Computed values

Formula	Space group	Method	Result
Tl2SrPbI6	C2/m	AM05	highest Γ-point phonon frequency of the simulation cell 133.7 cm^-1; mixing energy relative to TlPbI3 and TlSrI3 in the Cmcm structure 1.169 meV atom⁻¹
ordered AgBr0.25Cl0.75	Pm-3m	r2SCAN meta-GGA	highest Γ-point phonon frequency of the simulation cell 168.4 cm^-1; mixing energy relative to AgCl and AgBr in the Fm-3m structure 4.880 meV atom⁻¹
BaI2	Pnma	r2SCAN meta-GGA	highest Γ-point phonon frequency of the simulation cell 103.8 cm^-1
ordered LiTa0.5Nb0.5O3	R3	vdW-DF2	highest Γ-point phonon frequency of the simulation cell 841.1 cm^-1; mixing energy relative to LiTaO3 and LiNbO3 in the R3c structure 1.878 meV atom⁻¹
SrTiO3	R3m	DFT (PBEsol)	highest Γ-point phonon frequency of the simulation cell 831.3 cm^-1
zinc-blende AlP	-	SevenNet-l3i5+D3(BJ) (machine-learned potential)	highest Γ-point phonon frequency of the simulation cell 408.8 cm^-1
HfTi2SnO8	P3m1	MACE-MPA-0 (machine-learned potential)	highest Γ-point phonon frequency of the simulation cell 932.4 cm^-1
ordered LaPd2As1.5P0.5	Amm2	SevenNet-0 (machine-learned potential)	highest Γ-point phonon frequency of the simulation cell 270.9 cm^-1; mixing energy relative to LaPd2As2 and LaPd2P2 in the I4/mmm structure -6.267 meV atom⁻¹
Zr2AuSe4	Fd-3m	GFN1-xTB (tight binding)	highest Γ-point phonon frequency of the simulation cell 265.7 cm^-1
NaCl-type AgI	-	GFN1-xTB (tight binding)	highest Γ-point phonon frequency of the simulation cell 117.5 cm^-1
AgGaSeS	I212121	MACE-MPA-0 (machine-learned potential)	highest Γ-point phonon frequency of the simulation cell 305.5 cm^-1; mixing energy relative to AgGaS2 and AgGaSe2 in the I-42d structure 7.844 meV atom⁻¹
In2PN	P-4m2	DFT (PBEsol)	highest Γ-point phonon frequency of the simulation cell 453.7 cm^-1; mixing energy relative to InP and InN in the F-43m structure 144.7 meV atom⁻¹